Computed values

formula, space group, system, method, density of states within about 0.4 eV of the Fermi level [states/eV per atom]
WMoCuAl5, P4/mmm, -, r2SCAN, 0.129
Ge1 Mo1 Si7 W3, Pm, "neutral silicon vacancy (site 6 of 7), cell size N_atoms = 24", r2SCAN, 0.363